DFT results

FrLiPo [#129], neutral H at an interstitial site, 24 atoms/cell
functional: PBEsol
remark: doubtful: the moment doesn't fit the electron count, so bands are partly filled on this k-mesh
computed widest gap near the Fermi level: 1.246 eV
computed gap between filled and empty levels: 0.000 eV